We ran r²SCAN+SOC on the (1 0 0) surface plane of intermetallic RhAl₈ [I4/mmm] (16.8 Å thin film) and found that its vacuum work function is 3.99 eV.